Computed values

Calculations on Ti4AgCu3Al4 (space group Amm2) with DFT (PBEsol) yield a density of states N(E) averaged over approximately E_F ± 0.4 eV of 0.833 states/eV per atom, a spin polarisation near the Fermi level of -4.50 % and a highest spin magnetic moment among all atomic sites of 0.894 Bohr magnetons.